Simulation summary

Q: What does r2SCAN give for InScO₃ (indium scandium oxide) (R3c, #161)?
A: The frequency of the lowest Γ-point optical mode (negative values denote imaginary frequencies) is 145.3 cm^-1, the orientation-averaged phonon thermal conductivity at room temperature is 12.99 W/m-K, the lattice thermal conductivity perpendicular to the c axis at room temperature is 12.78 W/m-K, the κL along the c axis at room temperature is 13.41 W/m-K and the isotropic average of the lattice thermal conductivity tensor at room temperature in the absence of isotopic disorder is 13.00 W/m-K.

Q: What does HISS give for Pt₂AsTe (P6̄m2, #187)?
A: The calculated band gap is 0.00 eV.

Q: What does PET-MAD-S 1.6 (machine-learned potential) give for Mg₄Zn₂In intermetallic (R3̄m, #166)?
A: The frequency of the lowest Γ-point optical mode (negative values denote imaginary frequencies) is 74.14 cm^-1.

Task: estimate the HSE06 result for Hf2TaC3 (I4/mmm).
Answer: average volume per atom 11.9 Å3/atom

Q: What does rVV10 give for Bi2Te3-type indium sesquitelluride (R3̄m, #166) (+1.2% uniaxial strain parallel to [0001])?
A: The density of electronic states g(E) within roughly 0.2 eV on either side of the Fermi level is 0.330 states/eV per atom, the strain energy per atom is 0.485 meV per atom and the uniaxial stress (+ tensile, − compressive) is 0.393 GPa.

Task: estimate the PBEsol result for Pt2SO (Fmmm).
Answer: average volume per atom 15.3 Å3/atom

Task: estimate the r2SCAN result for CdSiN2 (I-42d) (at 15 GPa).
Answer: static εr 9.8

Q: What does MACE-MPA-0 (machine-learned potential) give for Ba₂Sb₂O₇ (Imma, #74)?
A: The frequency of the lowest Γ-point optical mode (negative values denote imaginary frequencies) is 37.10 cm^-1.

Task: estimate the r2SCAN result for CaMg₃Se₄ (calcium magnesium selenide) (Cm, #8) (under 1 GPa) (remark: without LO-TO splitting).
Answer: highest optical phonon frequency at Γ 318 cm^-1

Q: What does r2SCAN give for Zn₄CdMgSe₄STe (P1, #1)?
A: The mean separation ⟨d⟩ between cadmium and its 4 closest neighbors is 2.626 Å.

Q: What does sX-LDA give for SrBe₂As₂ (strontium beryllium arsenide) (I4/mmm, #139)?
A: The calculated band gap is 0.92 eV.

Q: What does WC give for ordered Sr₀.₅Ca₀.₅S (P4/mmm, #123) (+3% (001) biaxial strain)?
A: The strain energy per atom is 16.95 meV per atom and the average in-plane stress (σxx + σyy)/2 (tensile > 0) is 3.560 GPa.